Q: What does r2SCAN+rVV10 + harmonic transition-state theory give for an O vacancy near the a-Al₂O₃/SnO(001) interface (7.6 Å into the SnO from interface 1, total charge 0, reaction: the O vacancy + H2 → 2 H on its cations) (remark: one path at one site in one model; only H's modes are counted, with one too many at the saddle; no tunnelling; not checked against measurements)?
A: The KIE (kH/kD) of the forward reaction at 125 °C is 1.2, the KIE (kH/kD) of the forward reaction at 400 °C is 1.1, the ratio of reverse rate constants for H and D, kr(H)/kr(D), at 125 °C is 0.5 and the ratio of reverse rate constants for H and D, kr(H)/kr(D), at 400 °C is 0.7.

Q: What does rev-vdW-DF2//r2SCAN+rVV10 give for the etch step (*N)2SiF2 + HF(g) + HF(g) → (*N)SiF3 + *NH + HF(g) (HF breaking the Si-N back bond, with a second HF as the proton's relay; once the site has reacted with 1 HF) on amorphous Si₃N₄ with NH₂ and NH surface densities of 4.3 and 4.3 nm⁻² (Si center, neighbors before reaction F (1.59 Å), F (1.60 Å), N (1.71 Å) and N (1.73 Å), scission of the 1.71 Å bond, 1.16 nm² cell) (remark: r2SCAN+rVV10 missed its lab check on barriers; a higher saddle may lie on the way; a proton is already shared or passed in the adsorbed state; its edge-sharing tetrahedra may be unusually reactive; one patch of a glass that a learned potential made; one site of one small amorphous model; the surface is metastable, as it has a lower form)?
A: The forward barrier from the adsorbed state is 1.17 eV.

Q: What does RPBE on r2SCAN geometries give for gold diffusion by exchange with a vacancy in Ta₂C (space group P-3m1, no. 164) (occupying the Ta lattice site, associated with a missing Ta atom) (remark: not checked against measurements)?
A: The solute–vacancy binding energy (positive = attractive) is 1.06 eV.

Task: estimate the HSE06 on r2SCAN geometries result for an In atom (with a share of the trapped electrons; neighbours O at 2.18, 2.20, 2.27 and 2.33 Å; nearest metal Ga at 2.60 Å; 2.45 Å from the defect) at interstitial H (charge -1; as a hydroxyl; nearest metals In at 2.4 Å, Ga at 2.6 Å, In at 2.8 Å, Ga at 3.1 Å and Ga at 3.3 Å) in amorphous In-Ga-O with In:Ga = 1:1 (remark: such values missed their lab check, which had only other elements; a learned potential made the glass; metals trap two of the electrons, and in HSE06 such forms are almost never as stable as charge +1; the sign means little, as η is near 1).
Answer: QCC C_Q for In-115 -347 MHz and quadrupolar asymmetry 0.88

Task: estimate the r2SCAN+rVV10//rev-vdW-DF2 result for CpRu(CO)2(C2H5)(ads) → CpRu(CO)2(CHCH3)(ads) + H(ads) on Ru(0001) at a C₂H₅ precoverage of 3.1 nm⁻² (periodic surface cell of 1.59 square nanometres) (remark: the same calculation in rev-vdW-DF2 missed its lab check on clean surfaces' barriers; the barrier may be too high, as the path starts above the reactants' lowest state; any barrier to entering the layer is left out).
Answer: transition-state level on the energy profile, with the gas-phase reactant as zero -2.46 eV

Q: What does r2SCAN give for an Sn atom dissolved interstitially in amorphous Ta₂O₅ (charge state q = +2, arithmetic mean over cells) (remark: a learned potential made the glass)?
A: The Bader net charge qB of Sn at the initial site of the migration path is 1.53 e, the total spin moment at the initial state (IS) of the hop is 0.0 μ_B, the shortest interatomic distance to Sn in the initial state of migration is 2.13 angstrom and the E_strain(IS) of the amorphous host, migration is 1.65 eV.

Task: estimate the all-electron r2SCAN ΔSCF on r2SCAN+rVV10 geometries result for an O atom (bonded to Re; one of 3 alike) of gaseous methyltrioxorhenium (ReO3Me) (molecule in isolation) (remark: its lab check passed, but lacked some of these elements).
Answer: O 1s chemical shift referenced to the oxygen atom bonded to 2 H in the free H₂O molecule -1.66 eV

Task: estimate the harmonic transition-state theory on RPBE//rev-vdW-DF2 result for HCOOH(a) → HCO(a) + OH(a) on Rh(111) precovered with 3.0 × 10¹⁴ PF₃/cm² (periodic surface cell of 1.01 square nanometres) (remark: the barrier may be too high, as the path starts above the reactants' lowest state; any barrier to entering the layer is left out).
Answer: log10(sr) at 300 °C, with sr the reactive sticking coefficient without blocking by the layer -12.3